Simulation summary

When p-type carriers in α-Mg2V2O7 is calculated with r²SCAN with spin–orbit coupling (remark: The holes are so heavy that they may hop rather than move in bands, which the calculation assumes), the Seebeck coefficient at 600 K (doping 1e+18 per cm³) is 778 μV/K, the Seebeck coefficient at 600 K (doping 1e+19 per cm³) is 580 μV/K, the Seebeck coefficient at 600 K (doping 1e+20 per cm³) is 382 μV/K and the Seebeck coefficient at 600 K (doping 1e+21 per cm³) is 185 μV/K.
When double perovskite Ba2MgWO6 in Fm-3m is calculated with r2SCAN, the electron Frohlich coupling is 3.09, the electron polaron binding is 219 meV, the electron polaron mass is 2.5 m_e, the hole Frohlich coupling is 4.17, the hole polaron binding is 300 meV and the hole polaron mass is 6.4 m_e.
When p-type carriers in LaSnSbO6 in P312 is calculated with HSE06 with spin–orbit coupling, the Seebeck coefficient at 900 K (doping 1e+18 per cm³) is 866 μV/K, the Seebeck coefficient at 900 K (doping 1e+19 per cm³) is 668 μV/K, the Seebeck coefficient at 900 K (doping 1e+20 per cm³) is 469 μV/K and the Seebeck coefficient at 900 K (doping 1e+21 per cm³) is 271 μV/K.
We ran r2SCAN on Ba3P4O13 in P-1 and found that its highest polar longitudinal frequency is 1265 cm-1.
We ran r2SCAN on CaSnF6 in R-3 and found that its rms displacement along one axis at 0 K (Ca) is 0.050 Å, its rms displacement along one axis at 0 K (Sn) is 0.038 Å and its rms displacement along one axis at 0 K (F) is 0.075 Å.
We ran HSE06 with spin–orbit coupling on holes in Mg2Ga2Se5 in P-3m1 and found that its Seebeck coefficient at 900 K (doping 1e+18 per cm³) is 662 μV/K, its Seebeck coefficient at 900 K (doping 1e+19 per cm³) is 468 μV/K, its Seebeck coefficient at 900 K (doping 1e+20 per cm³) is 283 μV/K and its Seebeck coefficient at 900 K (doping 1e+21 per cm³) is 139 μV/K.
We ran r²SCAN+rVV10 on Sr4BiPO in I4mm and found that its mean on site force constant (Sr) is 80 N/m, its mean on site force constant (Bi) is 68 N/m, its mean on site force constant (P) is 61 N/m and its mean on site force constant (O) is 112 N/m.
When Ga2TeSe2 in I4_1md is calculated with r²SCAN+rVV10, the rms displacement along one axis at 0 K (Ga) is 0.046 Å, the rms displacement along one axis at 0 K (Te) is 0.047 Å and the rms displacement along one axis at 0 K (Se) is 0.044 Å.
When ZnIn2TeS3 in P1 is calculated with r²SCAN+rVV10 and r²SCAN (remark: signs depend on the cell's orientation), the piezoelectric stress coefficient (e31) is -0.01 C/m², the piezoelectric stress coefficient (e32) is 0.07 C/m², the piezoelectric stress coefficient (e33) is 0.05 C/m², the piezoelectric stress coefficient (e34) is -0.05 C/m², the piezoelectric stress coefficient (e35) is -0.06 C/m² and the piezoelectric stress coefficient (e36) is 0.27 C/m².
When Dy3InC in Pm-3m is calculated with HSE06, the undoped conductivity over relaxation time (300 K) is 14 ×10¹⁸ per Ω m s, the undoped conductivity over relaxation time (600 K) is 17 ×10¹⁸ per Ω m s and the undoped conductivity over relaxation time (900 K) is 21 ×10¹⁸ per Ω m s.
When Cs6InAs3 in P2_1/m is calculated with r²SCAN+rVV10 (remark: without LO-TO splitting), the highest zone-center phonon is 212 cm-1.
When LaCuZnAs2 in P3m1 is calculated with r2SCAN, the energy above hull is 2 meV/atom, the cohesive energy is 3.86 eV/atom and the density is 6.56 g/cm³.